Within r2SCAN meta-GGA, Ge4Sc2Zr3 (space group Pnma, #62) is found to have an E_form of -0.89 eV per atom.
Co3Ga4 (space group R-3m, #166) was studied in r2SCAN meta-GGA, where its E_form equals -0.16 eV per atom.
Ca2O5W (space group P2_1/c, #14) was studied in HSE06 hybrid DFT, where its E_form equals -2.74 eV per atom.
As2TeY3 (space group P-3m1, #164) was studied in r2SCAN+rVV10, where its E_form equals -1.81 eV per atom.
Within HSE06 hybrid DFT, defect chalcopyrite Al2HgS4 is found to have an E_form of -0.97 eV per atom.
Bi2CaLa2 (space group P4/mbm, #127) was studied in r2SCAN+rVV10, where its E_form equals -1.08 eV per atom.
Ag2HgO4Si (space group Fmm2, #42) was studied in r2SCAN meta-GGA, where its E_form equals -1.22 eV per atom.
P7S16SbSe8Zn8 (space group Cm, #8) was studied in r2SCAN+D4, where its E_form equals -0.45 eV per atom.
Within r2SCAN meta-GGA, Bi12CoIn3O28 (space group C2) is found to have an E_form of -1.24 eV per atom.
Within HSE06+D3, Cd5OS4 (space group I-4m2, #119) is found to have an E_form of -0.77 eV per atom.
Within r2SCAN meta-GGA, Pt3Sc4Zn (space group R-3m, #166) is found to have an E_form of -1.10 eV per atom.
MgCd7O8 (space group P3m1) was studied in r2SCAN meta-GGA, where its E_form equals -1.38 eV per atom.
N7Zr8 (space group C2/m, #12) was studied in r2SCAN+rVV10, where its E_form equals -1.91 eV per atom.
Within r2SCANh, MnNb8O28Sn7 (space group C2, #5) is found to have an E_form of -2.29 eV per atom.
Bi15AuGe16Te48 (space group C2) was studied in r2SCAN+rVV10, where its E_form equals -0.17 eV per atom.
Within optB86b-vdW, As3Ge2Pb (space group C2/m, #12) is found to have an E_form of 0.08 eV per atom.